DFT results

CaNNiP, (100) slab, ≈7-Å-thick layer with the outermost Ca substituted by Pb, indices in the ordered crystal's lattice basis by WC -> workfunction 3.39 eV
Al$_7$Ti (P2/m), tantalum at the titanium position, 1 out of 4 by r2SCAN+SOC -> ΔE$_{sub}$ 0.41 eV
ordered Ga$_{0.8}$Al$_{0.2}$P$_{0.6}$Sb$_{0.4}$ (Cm), (010) facet, 6.1 Å thin film by HSEsol+SOC -> calculated E$_g$ 0.73 eV
Cd$_2$InO$_8$Sc$_3$ (Cm), gallium at the cadmium position (site 2 of 2), dopant: Ga, 25% by HSE06 -> calculated max. energy gap near E$_F$ 3.026 eV, calculated occupied-unoccupied gap 0.000 eV